First-principles data

Q: What does r2SCAN give for La4PdGa3 (space group Pmm2)?
A: The stiffness coefficient c11 is 77.7 GPa, the stiffness coefficient c12 is 36.1 GPa, the stiffness coefficient c13 is 38.3 GPa, the stiffness coefficient c22 is 78.4 GPa, the stiffness coefficient c23 is 47.9 GPa and the stiffness coefficient c33 is 82.7 GPa.

Task: estimate the r²SCAN+U result for LaFeTeO6 (space group P-31c).
Answer: stiffness coefficient c11 249 GPa, stiffness coefficient c12 123 GPa, stiffness coefficient c13 93.6 GPa, stiffness coefficient c33 175 GPa, stiffness coefficient c44 59.0 GPa and stiffness coefficient c15 24.9 GPa

Task: estimate the r²SCAN+U result for TlFe(SO4)2 (space group R-3).
Answer: stiffness coefficient c15 1.3 GPa

Q: What does r2SCAN give for La10Si17 (space group Imm2)?
A: The stiffness coefficient c44 is 54.5 GPa, the stiffness coefficient c55 is 63.4 GPa and the stiffness coefficient c66 is 63.7 GPa.

Q: What does r2SCAN give for Zn2Pt3O8 (space group C2/m) (remark: elastically unstable)?
A: The stiffness coefficient c46 is -23.6 GPa.

Task: estimate the r2SCAN result for WNi6Ag (space group P4/mmm).
Answer: stiffness coefficient c11 301 GPa, stiffness coefficient c12 178 GPa, stiffness coefficient c13 173 GPa, stiffness coefficient c33 295 GPa, stiffness coefficient c44 120 GPa and stiffness coefficient c66 133 GPa

Task: estimate the r²SCAN+rVV10 result for InSbBr6 (space group C2).
Answer: stiffness coefficient c46 -0.5 GPa

Task: estimate the r²SCAN+U result for Li2CrCl4 (space group C2/m).
Answer: stiffness coefficient c44 17.1 GPa, stiffness coefficient c55 11.2 GPa, stiffness coefficient c66 18.0 GPa, stiffness coefficient c15 3.9 GPa, stiffness coefficient c25 0.1 GPa and stiffness coefficient c35 3.6 GPa

Q: What does r²SCAN+rVV10 give for indium sulfide (space group Imm2)?
A: The stiffness coefficient c11 is 78.2 GPa, the stiffness coefficient c12 is 8.1 GPa, the stiffness coefficient c13 is 21.2 GPa, the stiffness coefficient c22 is 53.0 GPa, the stiffness coefficient c23 is 25.2 GPa and the stiffness coefficient c33 is 33.5 GPa.

Task: estimate the r2SCAN result for Sr2Ca6IrPd (space group Fm-3m).
Answer: stiffness coefficient c11 53.4 GPa, stiffness coefficient c12 14.9 GPa and stiffness coefficient c44 13.4 GPa

Q: What does r²SCAN+rVV10 give for BiSn4S7 (space group Cm)?
A: The stiffness coefficient c44 is 16.4 GPa, the stiffness coefficient c55 is 17.9 GPa, the stiffness coefficient c66 is 37.9 GPa, the stiffness coefficient c15 is -1.2 GPa, the stiffness coefficient c25 is 2.0 GPa and the stiffness coefficient c35 is 3.5 GPa.

Q: What does r2SCAN give for Au8In3 (space group C2/m)?
A: The stiffness coefficient c46 is -1.6 GPa.

Task: estimate the r²SCAN+U result for Bi3V16O32 (space group P1).
Answer: stiffness coefficient c24 11.5 GPa, stiffness coefficient c25 0.7 GPa, stiffness coefficient c26 4.3 GPa, stiffness coefficient c34 18.3 GPa, stiffness coefficient c35 -8.0 GPa and stiffness coefficient c36 6.9 GPa

Q: What does r²SCAN+rVV10 give for FrYTe2 (space group R-3m)?
A: The stiffness coefficient c11 is 53.5 GPa, the stiffness coefficient c12 is 15.1 GPa, the stiffness coefficient c13 is 20.5 GPa, the stiffness coefficient c33 is 61.3 GPa, the stiffness coefficient c44 is 21.3 GPa and the stiffness coefficient c14 is 9.3 GPa.

Task: estimate the r2SCAN result for LaNiRhSn2 (space group P4/nmm).
Answer: stiffness coefficient c11 174 GPa, stiffness coefficient c12 65.3 GPa, stiffness coefficient c13 89.9 GPa, stiffness coefficient c33 153 GPa, stiffness coefficient c44 51.9 GPa and stiffness coefficient c66 53.4 GPa

Q: What does r²SCAN+U give for Sr3LaFe2Ta2O12 (space group P1)?
A: The stiffness coefficient c11 is 273 GPa, the stiffness coefficient c12 is 116 GPa, the stiffness coefficient c13 is 126 GPa, the stiffness coefficient c22 is 233 GPa, the stiffness coefficient c23 is 117 GPa and the stiffness coefficient c33 is 241 GPa.

Q: What does r2SCAN give for LaCo8P5 (space group Pmmn)?
A: The stiffness coefficient c11 is 296 GPa, the stiffness coefficient c12 is 121 GPa, the stiffness coefficient c13 is 108 GPa, the stiffness coefficient c22 is 281 GPa, the stiffness coefficient c23 is 136 GPa and the stiffness coefficient c33 is 354 GPa.

Task: estimate the r2SCAN result for YMgPd2Ga2 (space group P-3m1).
Answer: stiffness coefficient c11 185 GPa, stiffness coefficient c12 95.4 GPa, stiffness coefficient c13 64.6 GPa, stiffness coefficient c33 112 GPa, stiffness coefficient c44 27.8 GPa and stiffness coefficient c14 14.9 GPa

Task: estimate the r²SCAN+rVV10 result for CsAgNpS3 (space group Cmcm).
Answer: stiffness coefficient c11 86.2 GPa, stiffness coefficient c12 20.5 GPa, stiffness coefficient c13 16.1 GPa, stiffness coefficient c22 43.3 GPa, stiffness coefficient c23 17.5 GPa and stiffness coefficient c33 115 GPa

Task: estimate the r2SCAN result for TlH3As4O12 (space group P1).
Answer: stiffness coefficient c45 -1.6 GPa, stiffness coefficient c46 -3.6 GPa and stiffness coefficient c56 -0.8 GPa

Task: estimate the r²SCAN+U result for Magnéli phase V9O17.
Answer: stiffness coefficient c24 2.9 GPa, stiffness coefficient c25 10.9 GPa, stiffness coefficient c26 -16.9 GPa, stiffness coefficient c34 21.1 GPa, stiffness coefficient c35 6.0 GPa and stiffness coefficient c36 9.8 GPa

Task: estimate the r2SCAN result for CaY2Au (space group Cmcm).
Answer: stiffness coefficient c44 3.9 GPa, stiffness coefficient c55 28.5 GPa and stiffness coefficient c66 25.4 GPa

Task: estimate the r2SCAN result for La2Pd3AuP4 (space group P-4m2).
Answer: stiffness coefficient c11 178 GPa, stiffness coefficient c12 94.7 GPa, stiffness coefficient c13 96.7 GPa, stiffness coefficient c33 194 GPa, stiffness coefficient c44 54.9 GPa and stiffness coefficient c66 31.0 GPa

Task: estimate the r2SCAN result for BaZrMoN4 (space group P2_1/m).
Answer: stiffness coefficient c11 197 GPa, stiffness coefficient c12 32.3 GPa, stiffness coefficient c13 46.9 GPa, stiffness coefficient c22 114 GPa, stiffness coefficient c23 39.4 GPa and stiffness coefficient c33 167 GPa

Task: estimate the r2SCAN result for CrB-type YCo (space group Cmcm).
Answer: stiffness coefficient c11 120 GPa, stiffness coefficient c12 57.1 GPa, stiffness coefficient c13 50.4 GPa, stiffness coefficient c22 76.3 GPa, stiffness coefficient c23 54.3 GPa and stiffness coefficient c33 121 GPa

Q: What does r²SCAN+rVV10 give for LaSc5Sb6 (space group C2/m)?
A: The stiffness coefficient c44 is 53.2 GPa, the stiffness coefficient c55 is 53.2 GPa, the stiffness coefficient c66 is 38.5 GPa, the stiffness coefficient c15 is -20.2 GPa, the stiffness coefficient c25 is 19.9 GPa and the stiffness coefficient c35 is -0.4 GPa.

Task: estimate the r2SCAN result for barium tetragermanate-type BaSi4O9 (space group P321).
Answer: stiffness coefficient c11 218 GPa, stiffness coefficient c12 71.7 GPa, stiffness coefficient c13 71.5 GPa, stiffness coefficient c33 228 GPa, stiffness coefficient c44 75.4 GPa and stiffness coefficient c14 -4.9 GPa

Task: estimate the r²SCAN+U result for Bi2MnInO6 (space group P1).
Answer: stiffness coefficient c11 197 GPa, stiffness coefficient c12 71.5 GPa, stiffness coefficient c13 82.7 GPa, stiffness coefficient c22 153 GPa, stiffness coefficient c23 61.4 GPa and stiffness coefficient c33 108 GPa

Q: What does r2SCAN give for Zn3BeS4 (space group P-43m)?
A: The stiffness coefficient c11 is 119 GPa, the stiffness coefficient c12 is 64.9 GPa and the stiffness coefficient c44 is 56.1 GPa.

Task: estimate the r2SCAN result for Ca4GeS5 (space group I4).
Answer: stiffness coefficient c16 -12.0 GPa

Q: What does r²SCAN+rVV10 give for La2Te2S (space group Cmc21)?
A: The stiffness coefficient c44 is 20.5 GPa, the stiffness coefficient c55 is 27.5 GPa and the stiffness coefficient c66 is 27.5 GPa.

Q: What does r2SCAN give for Fe7B3 (space group P6_3mc)?
A: The stiffness coefficient c11 is 325 GPa, the stiffness coefficient c12 is 149 GPa, the stiffness coefficient c13 is 158 GPa, the stiffness coefficient c33 is 346 GPa and the stiffness coefficient c44 is 108 GPa.